First-principles data

formula	method	shortest bond from adsorbate C to surface Rh [Å]	shortest bond from adsorbate O to surface Rh [Å]	longest C-C bond length within the adsorbate [Å]	C-O bond length within the adsorbate [Å]
CCHCHCHCCH2CH2CO_ads on rhodium (111)	rev-vdW-DF2	1.93	2.17	1.53	1.25